Simulation summary

Rh₆Ni₅Pt₃ (#38) by r2SCAN => density of states within about 0.4 eV of the Fermi energy 1.156 states/eV per atom, near-E_F spin polarization -25.69 %, highest spin magnetic moment among all atomic sites 0.968 Bohr magnetons
PtPdCuSn (I-4m2), Ni substituting for Pt, 1 in 8 by r2SCAN => density of states within about 0.4 eV of the Fermi energy 0.376 states/eV per atom
Ti₅TaIn₄ (#123) by PBEsol => density of states within about 0.4 eV of the Fermi energy 1.002 states/eV per atom
Pt₁₃Ag₃ (#187), Ni_Pt (next to 2 Ag and 10 Pt), site fraction 1/26 by HSE06 => density of states within about 0.4 eV of the Fermi energy 0.687 states/eV per atom, near-E_F spin polarization -0.90 %, highest spin magnetic moment among all atomic sites 1.133 Bohr magnetons
WRuGe₂ (#225), neutral W_Ru, 32-atom simulation cell by HSE06 => density of states within about 0.4 eV of the Fermi energy 0.643 states/eV per atom
La₂CuAl₆Si₄ (#166), Sr_La, site fraction 1/8 by r²SCAN+SOC => density of states within about 0.4 eV of the Fermi energy 0.251 states/eV per atom
MgCuSb (#36) by HSE06 => density of states within about 0.4 eV of the Fermi energy 0.083 states/eV per atom
Zr₃NbS₈ (#166) by LDA => density of states within about 0.4 eV of the Fermi energy 0.356 states/eV per atom
Ag₃Cu₄ (#146), Li_Cu (site 1 of 2), 25% Li doping by PBEsol => density of states within about 0.4 eV of the Fermi energy 0.277 states/eV per atom
Ti4MoC5 (R-3m), Hf substituting for Ti (site 1 of 2), 1 in 16 by PBEsol => density of states within about 0.4 eV of the Fermi energy 0.272 states/eV per atom
CaCu₄Si₃ (#123), Pb_Si (5-fold site), site fraction 1/12 by r²SCAN+SOC => density of states within about 0.4 eV of the Fermi energy 0.328 states/eV per atom
Sc₂RuIrZn₂ (#6) by PBEsol => density of states within about 0.4 eV of the Fermi energy 0.464 states/eV per atom